Calculated properties

With r2SCAN+rVV10, we obtain for HfTiCu in I4mm, #107 (element: Cu) a V_zz(Cu) of -4.26 10²¹ V/m², a copper quadrupole asymmetry parameter of 0.00, a quadrupolar coupling constant C_Q of copper-63 of 22.68 MHz and a zero-field ⁶³Cu NQR line frequency of 11.34 MHz.
With r2SCAN+rVV10, we obtain for La3Cu2Si4 in P-62m a V_zz(Cu) of 5.01 10²¹ V/m², a copper quadrupole asymmetry parameter of 0.00, a zero-field ⁶³Cu NQR line frequency of 13.32 MHz and a quadrupolar coupling constant C_Q of copper-63 of 26.64 MHz.
With r2SCAN+rVV10, we obtain for Y3CuO6 in P-1, #2 a V_zz(Cu) of -12.54 10²¹ V/m², a copper quadrupole asymmetry parameter of 0.16, a zero-field ⁶³Cu NQR line frequency of 33.48 MHz and a quadrupolar coupling constant C_Q of copper-63 of 66.68 MHz.
Calculations on YCu2O4 in I41/a, #88 with r2SCAN+rVV10 yield a V_zz(Cu) of -9.37 10²¹ V/m², a copper quadrupole asymmetry parameter of 0.18, a zero-field ⁶³Cu NQR line frequency of 25.05 MHz and a quadrupolar coupling constant C_Q of copper-63 of 49.84 MHz.
With r2SCAN+rVV10, we obtain for BaCuP in I41md, #109 a V_zz(Cu) of 12.53 10²¹ V/m², a copper quadrupole asymmetry parameter of 0.10, a zero-field ⁶³Cu NQR line frequency of 33.37 MHz and a quadrupolar coupling constant C_Q of copper-63 of 66.63 MHz.